First-principles data

Q: What does r²SCAN+rVV10 give for Cs2Y2PuS6 (space group C2/m)?
A: The electrons per atom (filled shells, S 3p) is 4.8 and the band centre from the valence band top (filled shells, S 3p) is -1.73 eV.

Q: What does DFT (r2SCAN) give for BaCN2 (space group P3121)?
A: The field gradient Vzz (N) is 0.90 ×10²¹ V/m², the field gradient's asymmetry (N) is 0.40, the quadrupole coupling size (N) is 0.444 MHz and the highest NQR line (N) is 0.377 MHz.

Task: estimate the r²SCAN+rVV10 result for NaPaBr$_{6}$ (space group C2/m).
Answer: nearest neighbours (Pa–Br) 2.70 Å and nearest neighbours (Na–Br) 2.92 Å

Task: estimate the DFT (r2SCAN) result for Sc$_{6}$MgIn (space group P4/mmm).
Answer: quadrupole coupling size (In) 25.9 MHz and highest NQR line (In) 4.31 MHz

Q: What does DFT (r2SCAN) give for CaMnCoAs2 (space group Cm)?
A: The mean Bader charge (Ca) is 1.43 e, the mean Bader charge (Mn) is 0.79 e, the mean Bader charge (Co) is 0.23 e and the mean Bader charge (As) is -1.23 e.

Q: What does r²SCAN+rVV10 give for Y$_{5}$Te$_{3}$ (space group P6$_{3}$/mcm)?
A: The permittivity at 633 nm (ε1) is -3.9 and the permittivity at 633 nm (ε2) is 12.

Task: estimate the DFT (r2SCAN) result for NiPd$_{3}$Ge$_{4}$ (space group Pm).
Answer: resistivity times mean free path along worst axis 20.2 ×10⁻¹⁶ Ω m²

In experiments on ZnF2 (P42/mnm), the cohesive energy is 3.63 eV per atom (heats of formation) and the density is 5 g/cm³ (298 K).
Task: estimate the DFT (r2SCAN) result for pyrite-type ZnF$_{2}$.
Answer: energy above hull 33 meV/atom, cohesive energy 3.63 eV/atom and density 5.44 g/cm³

Q: What does DFT (r2SCAN) give for Mg$_{4}$SnSi (space group P4/mmm)?
A: The bulk modulus is 52 GPa.

Task: estimate the DFT (r2SCAN) result for LiPdPtGa (space group I-4m2).
Answer: field gradient Vzz (Li) -0.04 ×10²¹ V/m², field gradient's asymmetry (Li) 0.00, quadrupole coupling size (Li) 0.041 MHz, highest NQR line (Li) 0.020 MHz, field gradient Vzz (Pd) 4.76 ×10²¹ V/m² and field gradient's asymmetry (Pd) 0.00

Task: estimate the DFT (r2SCAN) result for TiTaAl (space group P63/mmc).
Answer: volume 16.6 Å³/atom

Task: estimate the DFT (r2SCAN) result for CuSn$_{2}$SeS$_{3}$ (space group R-3m).
Answer: electrons per atom (filled shells, Cu 3d) 9.7, band centre from the Fermi level (filled shells, Cu 3d) -2.65 eV, electrons per atom (filled shells, Sn 5s) 1.4, band centre from the Fermi level (filled shells, Sn 5s) -7.80 eV, electrons per atom (filled shells, Sn 5p) 1.9 and electrons per atom (filled shells, Se 4p) 4.5